Computed values

Calculations on rutile GeO2 (space group P42/mnm) with GW (G0W0@PBE) yield a theoretical band gap of 3.63 eV. In the lab, it shows a band gap of 4.68 eV (rutile).